Calculated properties

formula & space group & functional & result \\
\hline
calcium cobalt oxide (CaCoO₃) & P2₁/m, #11 & r2SCAN+U shifted to the HSE06 gap & computed blueshift of the absorption onset from the bandgap 0.03 eV; energy at which direct absorption first reaches 10 per micrometre 2.19 eV; absorption coefficient at 589 nm from direct transitions 0.00 per μm; ideal solar conversion efficiency of a 0.5 micron thick PV cell without phonon-assisted absorption 19.2 % \\
tantalum vanadium oxide (TaVO₄) & P2₁/c, #14 & r2SCAN+U shifted to the HSE06 gap & computed blueshift of the absorption onset from the bandgap 0.17 eV; energy at which direct absorption first reaches 10 per micrometre 3.30 eV; absorption coefficient at 589 nm from direct transitions 0.00 per μm; ideal solar conversion efficiency of a 0.5 micron thick PV cell without phonon-assisted absorption 7.1 % \\
wurtzite GeSi & P63mc & r2SCAN shifted to the HSE06 gap & computed blueshift of the absorption onset from the bandgap 1.37 eV; energy at which direct absorption first reaches 10 per micrometre 2.75 eV; absorption coefficient at 589 nm from direct transitions 0.13 per μm; ideal solar conversion efficiency of a 0.5 micron thick PV cell without phonon-assisted absorption 5.6 % \\
KPbNiF6 & P312 & r2SCAN+U shifted to the HSE06 gap & computed blueshift of the absorption onset from the bandgap 0.40 eV; energy at which direct absorption first reaches 10 per micrometre 1.57 eV; absorption coefficient at 589 nm from direct transitions 0.00 per μm; ideal solar conversion efficiency of a 0.5 micron thick PV cell without phonon-assisted absorption 4.8 % \\
Zn₄MnTe₄Se & I4̄, #82 & r2SCAN+rVV10 shifted to the HSE06 gap & computed blueshift of the absorption onset from the bandgap 0.03 eV; energy at which direct absorption first reaches 10 per micrometre 3.04 eV; absorption coefficient at 589 nm from direct transitions 0.00 per μm; ideal solar conversion efficiency of a 0.5 micron thick PV cell without phonon-assisted absorption 12.9 % \\
LiVSeS & P3̄m1, #164 & r2SCAN shifted to the HSE06 gap & computed blueshift of the absorption onset from the bandgap 0.17 eV; energy at which direct absorption first reaches 10 per micrometre 1.58 eV; ideal solar conversion efficiency of a 0.5 micron thick PV cell without phonon-assisted absorption 26.8 % \\
cesium potassium gold arsenide (Cs₃KAu₂As₂) & Pm, #6 & r2SCAN+rVV10 shifted to the HSE06 gap & computed blueshift of the absorption onset from the bandgap 0.21 eV; energy at which direct absorption first reaches 10 per micrometre 2.27 eV; absorption coefficient at 589 nm from direct transitions 3.9 per μm; ideal solar conversion efficiency of a 0.5 micron thick PV cell without phonon-assisted absorption 25.2 % \\
SiSb & C2/m, #12 & r2SCAN+rVV10 shifted to the HSE06 gap & computed blueshift of the absorption onset from the bandgap 0.46 eV; energy at which direct absorption first reaches 10 per micrometre 2.05 eV; absorption coefficient at 589 nm from direct transitions 11 per μm; ideal solar conversion efficiency of a 0.5 micron thick PV cell without phonon-assisted absorption 20.1 % \\
cadmium sulfide (CdS) & R3m, #160 & r2SCAN+rVV10 shifted to the HSE06 gap & computed blueshift of the absorption onset from the bandgap 0.03 eV; energy at which direct absorption first reaches 10 per micrometre 3.48 eV; absorption coefficient at 589 nm from direct transitions 0.00 per μm; ideal solar conversion efficiency of a 0.5 micron thick PV cell without phonon-assisted absorption 17.7 % \\
lanthanum copper scandium sulfide (La₂CuScS₅) & Cmc2₁, #36 & r2SCAN shifted to the HSE06 gap & computed blueshift of the absorption onset from the bandgap 0.40 eV; energy at which direct absorption first reaches 10 per micrometre 1.44 eV; absorption coefficient at 589 nm from direct transitions 5.5 per μm; ideal solar conversion efficiency of a 0.5 micron thick PV cell without phonon-assisted absorption 21.5 % \\
CsMg₄Sb₂As & P4/mmm, #123 & r2SCAN+rVV10 shifted to the HSE06 gap & computed blueshift of the absorption onset from the bandgap 0.12 eV; energy at which direct absorption first reaches 10 per micrometre 2.88 eV; absorption coefficient at 589 nm from direct transitions 1.4 per μm; ideal solar conversion efficiency of a 0.5 micron thick PV cell without phonon-assisted absorption 24.9 % \\
2H-NbS2 & P63/mmc & r2SCAN+rVV10 shifted to the HSE06 gap & computed blueshift of the absorption onset from the bandgap 0.10 eV; energy at which direct absorption first reaches 10 per micrometre 0.66 eV; absorption coefficient at 589 nm from direct transitions 13 per μm; ideal solar conversion efficiency of a 0.5 micron thick PV cell without phonon-assisted absorption 15.2 % \\
wurtzite CdO & P6₃mc, #186 & r2SCAN shifted to the HSE06 gap & computed blueshift of the absorption onset from the bandgap 0.00 eV; energy at which direct absorption first reaches 10 per micrometre 1.66 eV; absorption coefficient at 589 nm from direct transitions 13 per μm; ideal solar conversion efficiency of a 0.5 micron thick PV cell without phonon-assisted absorption 33.0 % \\
LaMgGeBr & R3̄m, #166 & r2SCAN+rVV10 shifted to the HSE06 gap & computed blueshift of the absorption onset from the bandgap 0.28 eV; energy at which direct absorption first reaches 10 per micrometre 1.98 eV; absorption coefficient at 589 nm from direct transitions 19 per μm; ideal solar conversion efficiency of a 0.5 micron thick PV cell without phonon-assisted absorption 24.0 % \\
NH₄SnBr₃ & R3, #146 & r2SCAN+rVV10 shifted to the HSE06 gap & computed blueshift of the absorption onset from the bandgap 0.23 eV; energy at which direct absorption first reaches 10 per micrometre 2.79 eV; absorption coefficient at 589 nm from direct transitions 0.00 per μm; ideal solar conversion efficiency of a 0.5 micron thick PV cell without phonon-assisted absorption 13.9 % \\
potassium titanium phosphide (K₂TiP₂) & Ibam, #72 & r2SCAN+rVV10 shifted to the HSE06 gap & computed blueshift of the absorption onset from the bandgap 0.14 eV; energy at which direct absorption first reaches 10 per micrometre 1.32 eV; ideal solar conversion efficiency of a 0.5 micron thick PV cell without phonon-assisted absorption 28.4 % \\